{"formula": "anatase titanium dioxide", "case": "cobalt incorporated on the titanium sublattice, most stable geometry for each charge state", "xc": "HSE06", "remark": "the supercell may bias an open shell's anisotropy; not checked against measurements", "P_min (q = -1, EF at VBM), lowest principal value of the elastic dipole tensor Pij (P > 0 for expansion) [eV]": -0.3, "intermediate principal double-force moment of the defect (elastic dipole, positive = expansive), charge -1, Fermi level at the top of the valence band [eV]": 1.5, "maximum principal elastic dipole, charge -1, EF − E_VBM = 0 (positive for expansion) [eV]": 3.9}
{"formula": "4H-silicon carbide", "case": "oxygen at an interstitial site next to chlorine incorporated on the carbon sublattice, most stable geometry for each charge state", "xc": "r²SCAN", "remark": "not checked against measurements", "P_min (q = 0), lowest principal value of the elastic dipole tensor Pij (P > 0 for expansion) [eV]": 22.2, "middle principal value of the elastic dipole tensor Pij at q = 0 (positive = expands the crystal) [eV]": 27.1, "P1 in the 0 charge state (elastic dipole principal values ordered P1 ≥ P2 ≥ P3, positive for dilatation of the crystal) [eV]": 32.2}
{"formula": "wurtzite aluminum nitride", "sg": "#186", "case": "oxygen incorporated on the nitrogen sublattice next to magnesium incorporated on the aluminum sublattice, most stable geometry for each charge state", "xc": "DD-r2SCAN", "remark": "not checked against measurements", "P_min (q = +1, EF at VBM), lowest principal value of the elastic dipole tensor Pij (P > 0 for expansion) [eV]": 4.0, "intermediate principal double-force moment of the defect (elastic dipole, positive = expansive), charge +1, Fermi level at the top of the valence band [eV]": 4.2, "maximum principal elastic dipole, charge +1, EF − E_VBM = 0 (positive for expansion) [eV]": 7.6}
{"formula": "diamond cubic silicon", "case": "germanium at an interstitial site, most stable configuration on the diffusion path", "xc": "PBEsol", "remark": "a rival form or path lies close; the same calculation in r2SCAN missed its lab check", "P_min (q = 0), lowest principal value of the elastic dipole tensor Pij (P > 0 for expansion) [eV]": 4.2, "middle principal value of the elastic dipole tensor Pij at q = 0 (positive = expands the crystal) [eV]": 5.7, "P1 in the 0 charge state (elastic dipole principal values ordered P1 ≥ P2 ≥ P3, positive for dilatation of the crystal) [eV]": 13.4}